Calculated properties

We ran LAK on r2SCAN geometries on a Ga atom (bonded to 4 O; 3.47 Å from the defect) at an O vacancy (charge 0; the missing O was bonded to 4 In; nearest metals In at 2.0 Å, In at 2.1 Å, In at 2.5 Å, In at 2.5 Å and Ga at 3.5 Å) in low-density amorphous InGaZnO₄ (5.53 g/cm³) (remark: such values missed their lab check; a learned potential made the glass) and found that its quadrupole coupling C_Q of ⁷¹Ga is 12.9 MHz.